DFT results

compound, space group, case, functional, remark, result
Sc3Zn2Ga, P-3m1, +1.6% (0001) biaxial strain, hybrid DFT (HSE06), -, "density of states N(E) averaged over approximately EF ± 0.2 eV 0.512 states/eV per atom; strain energy 6.275 meV per atom; average in-plane normal stress (+ tensile, − compressive) 3.104 GPa"
Ni2CuAl3, P-3m1, -, hybrid DFT (HSE06), -, density of states N(E) averaged over approximately EF ± 0.2 eV 0.193 states/eV per atom; VRH shear modulus G 78.49 GPa; Young's modulus (Voigt–Reuss–Hill average) 201.5 GPa; c11 287.7 GPa; c12 100.1 GPa; c13 77.27 GPa
CaLaPdZn2, Imm2, +2.4% (100) biaxial strain, HSEsol, -, "density of states N(E) averaged over approximately EF ± 0.2 eV 0.597 states/eV per atom; strain energy 7.396 meV per atom; average in-plane normal stress (+ tensile, − compressive) 2.054 GPa"
ScPt2Ga, I-4m2, -, hybrid DFT (HSE06), -, density of states N(E) averaged over approximately EF ± 0.2 eV 0.247 states/eV per atom; Fermi-surface average of vF 8.462 10⁵ m/s
L12 TiCo3, -, -2.4% (111) biaxial strain, DFT (r2SCAN), doubtful, "density of states N(E) averaged over approximately EF ± 0.2 eV 0.803 states/eV per atom; Fermi-surface average of vF 2.897 10⁵ m/s; spin polarization near the Fermi level -91.57 %; maximum local spin moment 1.253 Bohr magnetons; strain energy 19.66 meV per atom; average in-plane normal stress (+ tensile, − compressive) -11.97 GPa"
TiPtSi, P63mc, -, r²SCAN+rVV10, -, density of states N(E) averaged over approximately EF ± 0.2 eV 0.314 states/eV per atom
CoNiCu, I4mm, -, HISS, -, density of states N(E) averaged over approximately EF ± 0.2 eV 0.318 states/eV per atom; spin polarization near the Fermi level -41.82 %; maximum local spin moment 2.343 Bohr magnetons
Ta3Cu, P4/mmm, -, hybrid DFT (HSE06), -, density of states N(E) averaged over approximately EF ± 0.2 eV 0.661 states/eV per atom; Fermi-surface average of vF 4.488 10⁵ m/s
SrPt2Al, R-3m, -, HSE12s, -, density of states N(E) averaged over approximately EF ± 0.2 eV 0.335 states/eV per atom; Fermi-surface average of vF 7.159 10⁵ m/s
TiMoS2Se2, P-6m2, -, rVV10, -, density of states N(E) averaged over approximately EF ± 0.2 eV 0.515 states/eV per atom; VRH shear modulus G 23.65 GPa; Young's modulus (Voigt–Reuss–Hill average) 61.04 GPa; c11 153.0 GPa; c12 47.28 GPa; c13 15.40 GPa
CaPtGe, Imm2, under an applied pressure of 4.5 GPa, DFT (r2SCAN), -, density of states N(E) averaged over approximately EF ± 0.2 eV 0.331 states/eV per atom
PdAgZnIn, F-43m, -, r²SCAN+SOC, -, density of states N(E) averaged over approximately EF ± 0.2 eV 0.269 states/eV per atom; Fermi-surface average of vF 13.06 10⁵ m/s